According to r2SCAN meta-GGA, FePt2 (I41/amd) has a formation energy of -0.31 eV per atom.
According to r2SCAN meta-GGA, H-type lanthanum disilicate has a formation energy of -3.49 eV per atom.
At the r2SCAN meta-GGA level, TmNi2P2 (I4/mmm) shows a formation energy of -1.09 eV per atom.
At the r2SCAN meta-GGA level, B144 Cd1 Mg15 N16 (R3m) shows a formation energy of -0.42 eV per atom.